Simulation summary

crystal & symmetry & system & method & result \\
\hline
SnP2O6F2 & P-3 & Si substituting for P (Si_P), 1 in 6 & r2SCAN+D3(BJ) & lattice constant a 5.058 Å; lattice constant c 6.618 Å; mean distance from the doped site to its 4 nearest neighbours 1.599 Å; change in volume per atom 1.414 % \\
Hf5RuZn4 & P4/mmm & Ti substituting for Hf (Ti_Hf) (site 1 of 3), 1 in 20 & r²SCAN & lattice constant a 3.257 Å; lattice constant c 16.37 Å; mean distance from the doped site to its 8 nearest neighbours 2.757 Å; change in volume per atom -0.636 % \\
La3NiAl5 & P31m & Ge substituting for Al (Ge_Al) (9-fold site), 1 in 15 & r²SCAN & lattice constant a 7.273 Å; lattice constant c 4.489 Å; mean distance from the doped site to its 9 nearest neighbours 3.071 Å; change in volume per atom -0.399 % \\
Ba2AuP & Fm-3m & - & HSE & lattice constant a 7.885 Å; density 6.810 g/cm³; mean distance to the nearest neighbour 3.414 Å; shortest distance between two atoms 3.414 Å \\